rhombohedral ordered Ba<sub>0.5</sub>Sr<sub>0.5</sub>CaNCl [#160], m/n superlattice, m = 1, n = 1 | DFT (PBE) | C<sub>44</sub>: 23.78 GPa | isotropic Poisson ratio (VRH): 0.265 | longitudinal acoustic velocity (polycrystalline average): 4.797 km s⁻¹ | transverse wave speed c<sub>T</sub> in a polycrystalline solid: 2.714 km s⁻¹ | Debye temperature from elastic constants: 319.1 K
NiFe2Co [P-6m2] | MEAM (force field) | C<sub>44</sub>: 59.40 GPa | max. Γ phonon freq. (computed cell): 297.5 cm-1
rhombohedral ordered ZnAl<sub>0.5</sub>In<sub>0.5</sub>PS [#160], m/n superlattice, m = 1, n = 1 | SevenNet-l3i5 (machine-learned potential) | C<sub>44</sub>: 23.53 GPa
Al2NP [P3m1] | PET-MAD-S 1.6 (machine-learned potential) | C<sub>44</sub>: 61.25 GPa | max. Γ phonon freq. (computed cell): 667.4 cm-1 | isotropic Poisson ratio (VRH): 0.268 | calculated Vickers hardness (empirical relation): 10.21 GPa | longitudinal acoustic velocity (polycrystalline average): 8.793 km s⁻¹ | transverse wave speed c<sub>T</sub> in a polycrystalline solid: 4.951 km s⁻¹
WMoSe2S2 [P-6m2], 2 + 2 superlattice | rev-vdW-DF2 | C<sub>44</sub>: 14.82 GPa | max. Γ phonon freq. (computed cell): 416.4 cm-1 | isotropic Poisson ratio (VRH): 0.217
tetragonal Fe<sub>4</sub>CoCuNi<sub>2</sub> [#123], m/n superlattice, m = 1, n = 1 | EAM (force field) | C<sub>44</sub>: 91.54 GPa
tetragonal ordered ZnS<sub>0.5</sub>Te<sub>0.25</sub>Se<sub>0.25</sub> [#115], m/n superlattice, m = 1, n = 1 | SevenNet-l3i5 (machine-learned potential) | C<sub>44</sub>: 29.30 GPa
trigonal RbAu<sub>3</sub>PBr [#156] | SevenNet-l3i5 (machine-learned potential) | C<sub>44</sub>: 7.58 GPa | max. Γ phonon freq. (computed cell): 309.6 cm-1
rhombohedral HfSnCO [#160] | SevenNet-0 (machine-learned potential) | C<sub>44</sub>: 9.07 GPa | max. Γ phonon freq. (computed cell): 542.3 cm-1 | isotropic Poisson ratio (VRH): 0.320
hexagonal AlBNAs [#187] | PET-OMat-S+D3(BJ) (machine-learned potential) | C<sub>44</sub>: 3.30 GPa
hexagonal TiWAlC [#186] | PET-OMAD-S (machine-learned potential) | C<sub>44</sub>: 134.6 GPa | max. Γ phonon freq. (computed cell): 691.6 cm-1 | isotropic Poisson ratio (VRH): 0.225 | longitudinal acoustic velocity (polycrystalline average): 6.154 km s⁻¹ | transverse wave speed c<sub>T</sub> in a polycrystalline solid: 3.665 km s⁻¹ | Debye temperature from elastic constants: 511.7 K
FeNiSeTe [P-6m2], 2 + 2 superlattice | PET-OMat-S (machine-learned potential) | C<sub>44</sub>: 11.97 GPa
Ti2CuRuNi2Al2 [P4mm], 1 + 1 superlattice | PET-OMat-S (machine-learned potential) | C<sub>44</sub>: 71.87 GPa | isotropic Poisson ratio (VRH): 0.326 | longitudinal acoustic velocity (polycrystalline average): 5.979 km s⁻¹ | transverse wave speed c<sub>T</sub> in a polycrystalline solid: 3.037 km s⁻¹ | Debye temperature from elastic constants: 425.6 K
trigonal In<sub>2</sub>Al<sub>4</sub>As<sub>4</sub>BiP [#156], m/n superlattice, m = 1, n = 1 | PET-OMat-S (machine-learned potential) | C<sub>44</sub>: 23.99 GPa | isotropic Poisson ratio (VRH): 0.292 | longitudinal acoustic velocity (polycrystalline average): 4.449 km s⁻¹ | transverse wave speed c<sub>T</sub> in a polycrystalline solid: 2.410 km s⁻¹ | Debye temperature from elastic constants: 269.6 K
hexagonal ordered Hf<sub>0.5</sub>Zr<sub>0.5</sub>MoN<sub>2</sub> [#187], m/n superlattice, m = 1, n = 1 | PET-MAD-S 1.6 (machine-learned potential) | C<sub>44</sub>: 140.5 GPa | isotropic Poisson ratio (VRH): 0.223 | longitudinal acoustic velocity (polycrystalline average): 6.581 km s⁻¹ | transverse wave speed c<sub>T</sub> in a polycrystalline solid: 3.929 km s⁻¹ | Debye temperature from elastic constants: 582.4 K
CoNiCu2 [P4mm] | EAM (force field) | C<sub>44</sub>: 92.94 GPa | isotropic Poisson ratio (VRH): 0.298 | longitudinal acoustic velocity (polycrystalline average): 5.005 km s⁻¹ | transverse wave speed c<sub>T</sub> in a polycrystalline solid: 2.685 km s⁻¹ | Debye temperature from elastic constants: 396.2 K